GAM run on Ni5AsTeSe [Cmcm] (remark: doubtful: it includes the strain energy of another functional's geometry) finished: enthalpy of mixing ΔH_mix from the I4/mmm end members Ni5AsTe2 and Ni5AsSe2 = 1.116 meV per atom